First-principles data

Crystal & Space group & System & Theory & Result \\
\hline
CdSnAsP & I212121 & at 300 K & r2SCAN+rVV10 & median mean free path of heat carriers 310 nm; median velocity of the phonons responsible for heat conduction 2.2 km s⁻¹; median lifetime of the phonons responsible for heat conduction 140 ps \\
Ca$_2$AlCrO$_5$ & No. 46 & temp. 300 K & r2SCAN+U & phonon frequency below which 50% of the heat is carried 83 cm⁻¹; phonon frequency below which 90% of the heat is carried 358 cm⁻¹ \\